Calculated properties

| crystal | symmetry | functional | remark | result |
|---|---|---|---|---|
| HfVS4 | P2/m | HISS | - | max. atomic spin moment ms 1.108 Bohr magnetons |
| ZnIn4P4Se | R3m | DFT-PBEsol | without LO-TO splitting | highest optical phonon frequency at Γ 350 cm^-1 |